r2SCAN on r2SCAN+rVV10 geometries run on phosphosilicate glass (P/Si molar ratio 0.125, simulated as Si32P4O74), reaction P=O + H2 → P(H)-OH of one molecule with one P=O bond, at one 1.45 Å bond picked as typical, with the attacked P bonded to O at 1.45, O at 1.55, O at 1.58 and O at 1.58 Å, and the double bond's O to 1 P (remark: the same calculation in r2SCAN+rVV10 missed its lab check on reaction energies; the glass is a bond-switching model) finished: Δ_rE relative to the infinitely separated molecule and glass, negative if exoergic = 0.78 eV
r2SCAN+rVV10//rev-vdW-DF2 run on bond scission HCOOH(a) → HCOO(a) + H(a) on Mo(321) with an ethylbenzene adlayer of 1.2 molecules/nm², 1.67 nm² cell, PhEt: ethylbenzene (remark: not checked against measurements) finished: reaction energy with each species adsorbed separately = -1.41 eV
r2SCAN+rVV10 run on ScF3(100) at its fivefold site, ligand transfer F* + AlCl(CH3)2 → Cl* + AlF(CH3)2, which hands Cl to a top Sc atom (originally bonded to 5 F; already with 2 Cl in place of as many F), 1.62 nm² cell (remark: not checked against measurements; other bonds change too) finished: reaction energy from the separated reactants to the separated products = -0.30 eV, energy of the adsorbed products relative to the separated reactants, before desorption = -1.72 eV, product desorption energy = 1.42 eV
rev-vdW-DF2 run on SiH2Cl2* → SiH2Cl* + Cl* on NiSi(111) (Ni/Si-terminated) with 1.9 nm⁻² of preadsorbed N,N'-dimethylacetamidinate, 1.54 nm² cell, Me-amd: N,N'-dimethylacetamidinate (remark: not checked against measurements; an adsorbed state may be short-lived; the layer rearranges into a higher form than its reference, and a lower one may exist; the search may have missed a lower arrangement of the layer) finished: reaction energy with each species adsorbed separately = -1.04 eV
r2SCAN+rVV10 run on amorphous Si3N4 with 4.3 NH2 and 4.3 NH per nm², etch step (*N)3Si(NH2) + HF(g) + HF(g) → (*N)3SiF + HF(g) + NH3(g) (HF replacing NH2, with a second HF as the proton's relay), at a site where one Si atom starts bonded to N at 1.73, N at 1.73, N at 1.79, N at 1.79 Å, 1.16 nm² cell (remark: not checked against measurements; its edge-sharing tetrahedra may be unusually reactive; one patch of a glass that a learned potential made; one site of one small amorphous model; the surface is metastable, as it has a lower form) finished: reaction energy from the separated reactants to the separated products = -1.09 eV, energy of the adsorbed products relative to the separated reactants, before desorption = -2.05 eV, energy required to desorb both product molecules into the gas phase = 0.95 eV
rev-vdW-DF2 run on reaction Cu(iPr-amd)* → Cu(CH3CH(CH3)NC(CH2)NCH(CH3)CH3)* + H* on Al/Cu-terminated η2-CuAl(001) (axes b < c < a), iPr-amd: N,N'-diisopropylacetamidinate (remark: this method puts whole depositions too far uphill) finished: reaction energy with each species adsorbed separately = 0.15 eV
ωB97M-V//r2SCAN+rVV10 run on otherwise clean GaAs(001)-β2(2×4), reaction SH* → S* + H* (decomposition of an adsorbed fragment; the group's H moves to a surface As atom that is three or more bonds from its site, and its S atom bonds to a surface Ga atom that is two bonds from its site) at a threefold atom at the trench's edge and the dimer atom that it bears (Ga-SH and As-H), 2.55 nm² cell (remark: not checked against measurements) finished: Δ_rE = 0.78 eV
r2SCAN on r2SCAN+rVV10 geometries run on a-SiOCN containing 11 at.% H (Si40O40N18C10H14 cell), reaction Si-N + CH3OH → Si-OCH3 + H-N of one molecule with one Si-N bond, at one 1.75 Å bond picked for a low product, with the attacked Si bonded to 2 O and 2 N, and the leaving N to 3 Si at angles of 125° and 126° to the bond (remark: the same calculation in r2SCAN+rVV10 missed its lab check on reaction energies; the glass is a bond-switching model) finished: Δ_rE relative to the infinitely separated molecule and glass, negative if exoergic = -1.11 eV
optB88-vdW//rev-vdW-DF2 run on step SiBrN(CH3)2* → N(CH3)2* + SiBr* on the tetragonal polymorph of MoSi2, (110) facet, Mo/Si-terminated (remark: not checked against measurements) finished: reaction energy with each species adsorbed separately = 0.29 eV
r2SCAN+rVV10 run on fluorinated bixbyite Y2O3(111), with 9.3 F per nm², etch step HBr(g) → Br (on 1 Y) + H (on 1 O) (HBr splitting its H-Br bond, starting over Y and O), 1.94 nm² cell (remark: not checked against measurements; the surface has many forms, and lower ones may exist) finished: reaction energy from the separated reactants to the product = -1.79 eV
RPBE//rev-vdW-DF2 run on the reaction HCOOH* → HCOO* + H* on Rh(211) precovered with 2.8 CH2CHCH2 per nm², 1.07 nm² cell (remark: not checked against measurements) finished: reaction energy with each species adsorbed separately = -0.58 eV
optB88-vdW//rev-vdW-DF2 run on the reaction Zn(C2H5)2* + WF6* → Zn(C2H5)2F* + WF5* on W(110) (remark: this method puts whole depositions too far uphill; an adsorbed state has a lower form, perhaps behind a barrier; an adsorbate has partly split) finished: reaction energy with each species adsorbed separately = -1.68 eV
rev-vdW-DF2 run on the reaction Ir(MeCp)(cod)* → Ir(cod)* + (MeCp)* on Ir(100), cod: 1,5-cyclooctadiene (remark: this method puts whole depositions too far uphill) finished: reaction energy with each species adsorbed separately = -4.06 eV
RPBE//r2SCAN+rVV10 run on (111) surface of germanium with every outermost atom terminated by a single hydrogen atom, etch step (*Ge)GeH2F → *GeH + GeHF(g) (GeHF leaving), 1.25 nm² cell (remark: r2SCAN+rVV10 missed its lab check on desorption) finished: energy of reaction to form the isolated products = 1.11 eV
optB88-vdW//rev-vdW-DF2 run on formation of Si* and Me-amd* from SiN(C(CH3)(NCH3))(CH3)* on the (0001) facet of Co, Me-amd: N,N'-dimethylacetamidinate (remark: not checked against measurements) finished: reaction energy with each species adsorbed separately = 0.01 eV
r2SCAN+rVV10 run on α-cristobalite SiO2(101) with 4.9 single silanols per nm², reaction O-Ta(NMe2)4* + O → O-Ta(NMe2)3(NMeCH2)* + OH (hydrogen abstraction by a radical; following O-H* + Ta(NMe2)5 → O-Ta(NMe2)4* + HNMe2; the grafted Ta is bonded to one O of the surface), 1.63 nm² cell (remark: not checked against measurements) finished: reaction energy ΔE, separated reactants → separated products, at the most favorable site found = -0.73 eV
optB88-vdW//rev-vdW-DF2 run on reaction H2* + I* → HI* + H* on Al-terminated Al3Ta(110) precovered with 6.5 I per nm², 1.4 nm² cell (remark: not checked against measurements; the layer rearranges into a higher form than its reference, and a lower one may exist; an adsorbed state may be short-lived; the surface itself rearranges; the layer rearranges into a lower form than its reference; the layer has a lower arrangement that the search missed) finished: reaction energy with each species adsorbed separately = -0.01 eV
r2SCAN on r2SCAN+rVV10 geometries run on BPSG oxide with atomic ratios B/Si = 3/14 and P/Si = 2/14 (simulation cell Si28B6P4O75), reaction Si-O + CH3OH → Si-OCH3 + H-O of one molecule with one Si-O bond, lowest found in a search over such bonds (remark: the same calculation in r2SCAN+rVV10 missed its lab check on reaction energies; the glass is a bond-switching model) finished: Δ_rE relative to the infinitely separated molecule and glass, negative if exoergic = -0.35 eV
RPBE//rev-vdW-DF2 run on *CH4 → *CH3 + *H on Ni2Al3(10-11) (Al-terminated) (remark: not checked against measurements) finished: reaction energy with each species adsorbed separately = -0.30 eV
RPBE//rev-vdW-DF2 run on the reaction CH3CH2OH* → CH3CHOH* + H* on Ru(0001) precovered with 5.9 CH3 per nm², 1.02 nm² cell (remark: not checked against measurements) finished: reaction energy with each species adsorbed separately = 0.35 eV
rev-vdW-DF2//r2SCAN+rVV10 run on clean (111) surface of Al, reaction SiH3* → SiH2* + H* (further dissociation; following SiH4 → SiH3* + H*; the grafted Si is bonded to one Al of the surface), 1.10 nm² cell (remark: not checked against measurements; other bonds change too) finished: Δ_rE = 0.05 eV
r2SCAN on r2SCAN+rVV10 geometries run on Si32C16O48H32 model of organosilicate glass (SiCOH) in which one bridge in four is CH2, reaction Si-C + HBr → Si-Br + H-C of one molecule with one Si-C bond, at one 1.87 Å bond picked for a low product, with the attacked Si bonded to 2 O and 2 C, and the leaving C to 2 H and 2 Si at angles of 103°, 114° and 116° to the bond (remark: the same calculation in r2SCAN+rVV10 missed its lab check on reaction energies; the glass is a bond-switching model) finished: Δ_rE relative to the infinitely separated molecule and glass, negative if exoergic = -0.87 eV
ωB97M-V//r2SCAN+rVV10 run on hydroxylated hexagonal La2O3(0001) (10.0 OH nm⁻²), reaction OH* + HCOOH → O2CH* + H2O (surface group's replacement), 1.20 nm² cell (remark: not checked against measurements) finished: reaction energy ΔE, separated reactants → separated products, at the most favorable site found = -1.00 eV
rev-vdW-DF2//r2SCAN+rVV10 run on hydroxylated monoclinic HfO2 (001) with a bridging OH density of 7.6 nm⁻², reaction O-H* + O-SiCl3* → (O)2SiCl2* + HCl (later ligand exchange; following O-H* + SiCl4 → O-SiCl3* + HCl; the grafted Si is bonded to two O and one OH of the surface), 1.06 nm² cell (remark: not checked against measurements) finished: reaction energy ΔE with the products at infinite separation = 0.35 eV, reaction energy to the adsorbed products, before desorption = -0.13 eV, desorption energy of the gas-phase product = 0.48 eV
HSE06-D3(BJ)//r2SCAN+rVV10 run on 3/4-ML F-covered GaN(0001) (ML = one F per top Ga), etch step *GaF2 + HCl(g) → *GaF2-Cl + H (on 1 N), where Cl is shared with Ga and Ga (HCl splitting its H-Cl bond), 1.05 nm² cell (remark: not checked against measurements; other bonds change too; the polar slab has an unscreened field) finished: reaction energy from the separated reactants to the product = -0.73 eV
optB88-vdW//rev-vdW-DF2 run on the reaction SiCl2CH2CHCH2* → CH2CHCH2* + SiCl2* on Co/Si-terminated CoSi2(110) (remark: not checked against measurements) finished: reaction energy with each species adsorbed separately = 0.71 eV
RPBE//r2SCAN+rVV10 run on H-terminated Si(100)-(2×1) (one H per dimer atom), etch step (*Si)2(*SiH)Si• + FNO(g) → (*Si)2(*SiH)SiF + NO(g) (the dangling bond taking F from FNO), 1.18 nm² cell (remark: not checked against measurements; other bonds change too) finished: reaction energy from separated reactants to separated products = -2.53 eV, reaction energy ΔE_r (free reactants to adsorbed products, desorption excluded) = -3.42 eV, desorption energy of the gas-phase product = 0.89 eV
rev-vdW-DF2 run on reaction Al(CH3CH(CH2)CH3)2(Me-amd)* → Al(CH3CH(CH2)CH3)2* + Me-amd* on Al/Cu-terminated θ-CuAl2(101), Me-amd: N,N'-dimethylacetamidinate (remark: this method puts whole depositions too far uphill) finished: reaction energy with each species adsorbed separately = 0.04 eV
optB88-vdW//rev-vdW-DF2 run on dissociation of Mo(NH3)P(PF3)3* into Mo(NH3)P(PF3)2* and PF3* on Mo/N-terminated β-Mo2N(001) (remark: this method puts whole depositions too far uphill) finished: reaction energy with each species adsorbed separately = -0.92 eV
r2SCAN+rVV10//rev-vdW-DF2 run on reaction Zr(CH3)2Cp2* + H* → Zr(CH3)Cp2* + CH4* on Si-terminated ZrSi2(021) (axes c < a < b) (remark: this method puts whole depositions too far uphill) finished: reaction energy with each species adsorbed separately = -0.32 eV
r2SCAN+rVV10//rev-vdW-DF2 run on hydrogen transfer from adsorbed CH2 to the Si-terminated HfSi(210) surface (b < c < a setting) to form adsorbed CH (remark: not checked against measurements) finished: reaction energy with each species adsorbed separately = 0.28 eV
optB88-vdW//rev-vdW-DF2 run on CH3OH* → CH3* + OH* on D0₂₃ ZrAl3(110) (Al-terminated) (remark: not checked against measurements) finished: reaction energy with each species adsorbed separately = -1.86 eV